Simulation summary

Calculations on the reaction Ni(CO)4* → Ni(CO)3* + CO* on Ni/Si-terminated NiSi(111) precovered with 2.6 N(CH3)2 per nm² (1.16 nm² cell) with rev-vdW-DF2 (remark: the layer rearranges into a higher form than its reference, and a lower one may exist) yield a d_TS(Ni-C), breaking bond of 2.64 Å, an absolute value of the transition-state imaginary frequency, frozen slab of 51 cm^-1, a q_Bader(ads) at the TS of -2.62 e and a change in forward activation energy on including zero-point energy of -0.03 eV.
With PBEsol on HSE06 geometries, we obtain for an Os atom occupying a Ti lattice site in rutile TiO2 (space group No. 136) (charge 0, spin 1, about D2h symmetry, nucleus: O with 1 Os at 1.95 Å and 2 Ti at 2.00 Å, 1.95 Å from the atom with the most spin, mean of 2 alike) an isotropic part of the ¹⁷O hyperfine tensor of 1.31 MHz, a ¹⁷O anisotropic HFCC A_aniso (A∥ = A_iso + 2A_aniso) of 4.15 MHz, a nuclear quadrupole coupling constant of ¹⁷O of -2.88 MHz and a Voronoi atomic spin population ρ of 0.123 electrons.
Calculations on the reaction Sn-O + NH3 → Sn-NH2 + H-O of one molecule with one Sn-O bond in amorphous phase of ZnSnO3 (at one 2.06 Å bond picked as typical, with the attacked Sn bonded to 6 O, and the leaving O to 2 Zn and 2 Sn at angles of 91°, 98° and 104° to the bond) with transition-state theory on r2SCAN+rVV10 (remark: not checked against measurements; a learned potential made the glass; other bonds change too; includes the molecule's move from another atom, where it may react more easily; rough, as the saddle's unstable mode wasn't resolved; the attacked bond doesn't fully break; no tunnelling or back reaction) yield a pre-exponential factor including the ZPE term at 25 °C (log10 of the value in s⁻¹) of 14.4, a pre-exponential factor including the ZPE term at 400 °C (log10 of the value in s⁻¹) of 13.7 and a pre-exponential factor including the ZPE term at 900 °C (log10 of the value in s⁻¹) of 13.5.
Calculations on a Cd atom occupying a Ti lattice site in TiSi2 (space group No. 63) with optB86b-vdW on r2SCAN geometries (remark: not checked against measurements) yield a heat of solution of cadmium (references: bulk Cd and bulk Ti) of 5.09 eV.
Calculations on a F atom occupying a C lattice site paired with a vanadium atom occupying a Si lattice site in 4H-SiC (space group No. 186) (4H polytype, charge +1, spin 3/2, on the hexagonal site of C and the quasi-cubic site of Si, about C1 symmetry, nucleus: Si with 4 C at 1.87 to 1.89 Å, 5.31 Å from the atom with the most spin) with DFT-HSE06 (remark: this charge is never the stable one; a state with opposed spins is lower; the ground state is unsure) yield a Voronoi atomic spin population ρ of 0.025 electrons, a s contribution to the site's PAW-sphere spin magnetisation of 0.005 electrons, a l = 1 component of the spin population in the atom's PAW sphere of 0.008 electrons and an atomic d spin population ρ_d (PAW sphere) of 0.005 electrons.
With r2SCAN+rVV10, we obtain for a free-standing (100) film of 3 cation layers cut from α-PbO2-type (Pbcn) SnO2 (indexed on a 4.7 × 5.7 × 5.2 Å cell, bare) (remark: not checked against measurements) a mean cation–O bond length for 2-coordinate O at the surface of 1.98 Å, an average Bader charge of 2-fold coordinated surface O of -1.15 e, a mean cation–O bond length for 3-coordinate O at the surface of 2.06 Å and an average Bader charge of 3-fold coordinated surface O of -1.29 e.
With r2SCAN on HSE06 geometries, we obtain for Fe on Ga's site next to S on N's site in wurtzite GaN (space group P63mc) (charge +1, spin 5/2, about C3v symmetry, nucleus: Ga with 3 N at 1.91 Å and 1 S at 2.26 Å, 3.75 Å from the atom with the most spin, mean of 3 alike) a C_Q(⁶⁹Ga) of 40.8 MHz and a Voronoi atomic spin population ρ of 0.007 electrons.
Calculations on an O atom (bonded to 1 In and 2 Ga at 1.84 to 2.12 Å) in amorphous In-Ga-O with In:Ga = 3:1 (defect-free, quenched sample 6) with LAK on r2SCAN geometries (remark: such values missed their lab check; a learned potential made the glass) yield a ¹⁷O NMR quadrupolar coupling parameter C_Q of 4.22 MHz.
Calculations on the 6-cation-layer free-standing (10-10) slab of hexagonal wurtzite AlN (P63mc) (3×2 cell, bare, doped with 1 La for Al per 92 Å² cell, dopants in the outermost cation layer) with one-shot HSE06 on r2SCAN+rVV10 orbitals and geometries (remark: not checked against measurements) yield a solution energy (taking up rock-salt LaN and giving off wurtzite AlN) of -1.268 eV per La.
With DD-r2SCAN, we obtain for a Bi atom occupying a Cd lattice site in CdTe (in its lowest form at each charge) (remark: not checked against measurements) an elastic dipole P at charge +1, Fermi level at the valence band maximum, with P_ij = P δ_ij (positive for expansion of the host) of 6.1 eV.
Calculations on the reaction Rh(acac)(cod)* → Rh(CH3C(O)CHC(CH2)O)(cod)* + H* on Rh(111) precovered with 23.5 B per nm² (1.57 nm² cell, acac: acetylacetonate, cod: 1,5-cyclooctadiene) with harmonic transition-state theory on optB88-vdW//rev-vdW-DF2 (remark: the same calculation in rev-vdW-DF2 missed its lab check on clean surfaces' barriers; the surface itself rearranges; an adsorbed state may be short-lived; the layer has a lower arrangement that the search missed; the search may have missed a lower arrangement of the layer; may be too fast, as any rise to the separated fragments isn't counted) yield a log10 of the forward rate coefficient in s⁻¹ at 200 °C of -0.5, a log10 of the forward rate coefficient in s⁻¹ at 300 °C of 1.7 and a log10 of the forward rate coefficient in s⁻¹ at 400 °C of 3.3.
With DFT-r2SCAN, we obtain for vacancy-mediated migration of Rh in RuSi (space group No. 221) (on Si's site, paired with a vacancy of Si) a net Bader charge of the Rh atom in the transition state of -0.28 e, a transition-state rhodium magnetic moment of 0 μB, a V_rel (saddle point) of -0.2 Å³, a minimum Rh-Si distance at the transition state of 2.52 Å and a minimum Rh-Ru distance at the transition state of 2.55 Å.
Calculations on the reaction GaH(g) + H* → GaH2* (insertion in a surface bond) at a surface N atom on H-covered AlN(000-1) (H on three top atoms in four, 1.00 nm² cell) with r2SCAN+rVV10 (remark: not checked against measurements) yield an adsorption energy before reaction (negative if bound) of -1.57 eV and an energy of the product relative to the separated reactants of -1.82 eV.
With DFT-r2SCAN, we obtain for a Be atom occupying an Al lattice site in alpha-Al2O3 (space group No. 167) (net spin 1 μB at charge 0 and 0 μB at charge -1) a configuration-coordinate difference ΔQ between the q = 0 and q = -1 equilibrium geometries of 1.27 amu^½ Å and a maximum displacement of any atom between the q = 0 and q = -1 geometries of 0.13 Å.
Calculations on an In atom (bonded to 5 O; 3.80 Å from the defect) at an O vacancy holding two H (charge 0; as two H on metals; the missing O was bonded to 2 Ga and 1 Zn; nearest metals Ga at 1.6 Å, Ga at 2.1 Å, Zn at 2.1 Å, Ga at 3.2 Å and In at 3.5 Å) in amorphous In-Ga-Zn oxide (In:Ga:Zn = 10:1:1) with LAK on r2SCAN geometries (remark: such values missed their lab check, which had only other elements; a learned potential made the glass; includes a lasting rearrangement of the glass) yield a ¹¹⁵In NMR quadrupolar coupling parameter C_Q of 272 MHz.
Calculations on Sn on Ga's site next to a vacancy of In in InGaZnO4 (space group P2/m) (with its cations ordered, on the In site with 6 O neighbours at a mean 2.19 Å, net spin 2 μB at charge +2 and 1 μB at charge +1) with DFT-r2SCAN (remark: the same atoms are lower as another defect; one charge would lose its carrier to a band; such energies were too low in their lab check) yield a vertical luminescence energy for conduction-band electron capture, initial defect charge +2 of 1.28 eV and a vertical optical transition energy for hole ionization at q = +2 of 0.51 eV.
Calculations on the fifth transition state in the aqueous cleavage of the Si-N bond of SiF3-NHSiH3 (a cluster model of silicon nitride) by H3PO4 (6 further explicit waters, etchant at 1 mol/L, associative path; at this point: Si-N breaks) with B3LYP-D4/C-PCM yield a Si–N(leaving group) distance of 3.121 Å and an unsigned wavenumber of the imaginary mode of 71 cm^-1.
Calculations on lanthanum on the silicon site near the Si4O5N2/silicon(001) interface (1.5 Å into the amorphous Si4O5N2 from interface 2, at a site bonded to 1 N + 3 O, Fermi level at the VBM of Si, against double hcp La and Si) with DFT-r2SCAN (remark: one site in one model; not checked against measurements) yield a defect formation energy in charge state +1 of 0.82 eV, a defect formation energy in charge state 0 of 0.41 eV and a defect formation energy in charge state -1 of 0.66 eV.
With RPBE//rev-vdW-DF2, we obtain for SiH2I2(ad) → SiH2I(ad) + I(ad) on Co/Si-terminated CoSi(100) precovered with 20.5 × 10¹⁴ Co atoms/cm² (1.17 nm² cell) (remark: not checked against measurements; an adsorbed state may be short-lived; it may split as it lands) a Δ_rE for separately adsorbed species of -2.37 eV.
Calculations on an Au substitutional paired with Li in an interstitial position in Si (charge -1, spin 1/2, about C1 symmetry, nucleus: Li with 1 Au at 2.44 Å and 9 Si at 2.47 to 2.78 Å, part of the defect, 2.71 Å from the atom with the most spin) with PBEsol on HSE06 geometries yield a ⁷Li isotropic hyperfine coupling constant of -0.48 MHz, an anisotropic ⁷Li hyperfine constant b (A∥ = a + 2b) of 0.39 MHz, a ⁷Li quadrupolar coupling constant C_Q of 0.13 MHz and a Voronoi atomic spin population ρ of 0.016 electrons.
Calculations on the band of the antisymmetric Hf-Cl stretch of Cl bonded to Hf (one mode per cell) at the reacting site before the step O-HfCl3* + tBuOH → O-HfCl2(OtBu)* + HCl (earlier: HfCl4 binds at O-H and loses Cl as HCl) on alpha-cristobalite SiO2 (101) surface carrying 4.9 × 10¹⁴ single silanols/cm² (1.6 nm² cell) with r2SCAN+rVV10 (remark: not checked against measurements; less sure, as it couples to atoms that were held) yield an I_IR per cell (E ⊥ surface) of 5.1 km/mol.
Calculations on self-trapped holes (a peroxide at charge +2) in amorphous In-Ga-Zn oxide (In:Ga:Zn = 4:1:1) (on atoms within a few Å of an O site at the top of the valence band, originally bonded to Ga at 1.83 Å, Zn at 1.94 Å, Zn at 2.10 Å, In at 2.17 Å) with DFT-r2SCAN (remark: a learned potential made the glass; not checked against measurements, and a related check on crystals missed; a single hole may be bound too weakly; one site in one model) yield a trap depth E_c − E_t (2+/1+) of 0.99 eV and a trap level E_t − E_v (2+/1+) of 0.16 eV.
Calculations on an O atom (neighbours Zn at 1.86 Å (which has 3 O), Ga at 1.90 Å (4 O), Ga at 1.90 Å (4 O); 3.92 Å from the defect) at an O vacancy (charge +2; the missing O was bonded to 2 Ga and 1 Zn; nearest metals Ga at 2.0 Å, Ga at 2.3 Å, Zn at 2.5 Å, Ga at 3.1 Å and Ga at 3.4 Å) in amorphous Ga-Zn-O with Ga:Zn = 2:1 with r2SCAN with half a core hole (remark: such values missed their lab check; a learned potential made the glass; includes a lasting rearrangement of the glass) yield an oxygen K-edge absorption threshold shift ΔE relative to the same atom in the absence of the defect of 0.04 eV and an O K-edge absorption centroid shift relative to the same atom without the defect of -0.30 eV.
With r2SCAN with a full core hole, we obtain for an O atom (neighbours Zn at 1.89 Å (which has 4 O), In at 2.12 Å (5 O), Zn at 2.13 Å (5 O), In at 2.32 Å (6 O)) in amorphous In-Zn-O with In:Zn = 2:1 (defect-free, quenched sample 7, 1 eV broadening, energy scale calibrated to ZnO's measured peak) (remark: not checked against measurements; a learned potential made the glass) an absolute height of the 1st of 3 peaks in the oxygen K-edge absorption spectrum of 1.16 Mb, an O K-edge absorption cross section at the 2nd of 3 peaks of 0.92 Mb and a photoabsorption cross-section σ at the 3rd of 3 O K-edge peaks of 0.40 Mb.